Computed values

[r2SCAN+rVV10] In6SeS (P2/m) (remark: doubtful: it includes the strain energy of another functional's geometry): energy of mixing from In3Se and In3S in the R-3m structure = 2.724 meV/atom
[r2SCAN+rVV10] In12SeS3 (R-3m) (remark: doubtful: it includes the strain energy of another functional's geometry): energy of mixing from In3Se and In3S in the R-3m structure = 2.418 meV/atom